Calculated properties

DFT (LDA) gives rhombohedral PtN2O2 (R-3m) (P = 3 GPa) a computed lowest direct bandgap of 2.257 eV.